First-principles data

When orthorhombic K2P2S6 (Immm) is calculated with r²SCAN+rVV10, the crystal density is 2.19 g/cm3, the decomposition energy ΔEd (compound minus competing phases) is -46 meV/atom and the atomisation energy per atom is 3.54 eV/atom.

When beta-TeI is calculated with r²SCAN+D4, the crystal density is 5.32 g/cm3 and the decomposition energy ΔEd (compound minus competing phases) is -1 meV/atom. In the lab, it shows a density of 5.56 g/cm³ (β, single crystal, X-ray density, X-ray diffraction).